Calculated properties

optB88-vdW run on Au₇Fe (Fm3̄m) finished: total magnetic moment per atom = 0.38 Bohr magnetons per atom
vdW-DF-C09 run on MgTi3Fe4 (R-3m) finished: total magnetic moment per atom = 0.21 Bohr magnetons per atom
PBEsol+U run on layered LiCrO2 (R-3m), spins alternating (0001) planes finished: total magnetic moment per atom = 0.00 Bohr magnetons per atom
vdW-DF-cx run on PdMnFe₂ (Fm3̄m) finished: total magnetic moment per atom = 1.99 Bohr magnetons per atom
hybrid DFT (HSE06) run on NiCl3 (R-3c) finished: total magnetic moment per atom = 0.25 Bohr magnetons per atom
DFT (r2SCAN) run on LaCrO3 (Imma) finished: total magnetic moment per atom = 0.00 Bohr magnetons per atom
hybrid DFT (HSE06) run on Co2Pt4AuNi (P4mm) finished: total magnetic moment per atom = 0.85 Bohr magnetons per atom
r2SCAN-L run on Cu₃Co₄Fe (Pmmm), +3% biaxial strain in the (100) plane finished: total magnetic moment per atom = 1.19 Bohr magnetons per atom
DFT (LDA) run on VMoW₂Te₈ (P3m1), +1.5% biaxial strain in the (0001) plane finished: total magnetic moment per atom = 0.06 Bohr magnetons per atom
GAM run on TiMoTe₄ (P2/m), on the lattice of HfTiTe4 finished: total magnetic moment per atom = 0.37 Bohr magnetons per atom
TASK run on ZnFe₂Mn (P4/mmm) finished: total magnetic moment per atom = 1.17 Bohr magnetons per atom
hybrid DFT (HSE06) run on Ba2LaCoO6 (Fm-3m), +1% biaxial strain in the (001) plane finished: total magnetic moment per atom = 0.20 Bohr magnetons per atom
DFT (LDA) run on TbNaO₂ (I4₁/amd) finished: total magnetic moment per atom = 1.50 Bohr magnetons per atom
optPBE-vdW run on Pd₂Pt₂Co (I4/mmm) finished: total magnetic moment per atom = 0.61 Bohr magnetons per atom
PBEsol+SOC run on Co3Pd2 (P4/mmm) finished: total magnetic moment per atom = 1.23 Bohr magnetons per atom
hybrid DFT (HSE06) run on B20 CrGe (P2₁3) (remark: doubtful: the cell isn't fully relaxed) finished: total magnetic moment per atom = 1.51 Bohr magnetons per atom
DFT (r2SCAN) run on GaFe₅ (P4/mmm), on the lattice of Fe5Si finished: total magnetic moment per atom = 2.08 Bohr magnetons per atom
DFT (LDA) run on VTi3S4Te4 (P3m1) finished: total magnetic moment per atom = 0.06 Bohr magnetons per atom
BEEF-vdW run on CrW₂Te₄Se₂ (P3m1), spins ferromagnetic finished: total magnetic moment per atom = 0.23 Bohr magnetons per atom
Hartree-Fock run on GaCoLuO₄ (Cm), at 12 GPa finished: total magnetic moment per atom = 0.00 Bohr magnetons per atom
optB86b-vdW run on Pt₅Cr (Pm) finished: total magnetic moment per atom = 0.00 Bohr magnetons per atom
DFT (PBEsol) run on Fe₄MnV₅ (P4/mmm) finished: total magnetic moment per atom = 0.29 Bohr magnetons per atom
hybrid DFT (HSE06) run on MnGe4S5 (I4), spins alternating (001) planes finished: total magnetic moment per atom = 0.00 Bohr magnetons per atom
DFT (r2SCAN) run on Sn₂InNi₉ (P4/mmm) finished: total magnetic moment per atom = 0.10 Bohr magnetons per atom